Calculated properties

crystal; space group; functional; remark; energy relative to the I4mm order [meV/atom]
KLi2AuO2; P1; HSE03; doubtful: it includes the strain energy of another functional's geometry; 32.15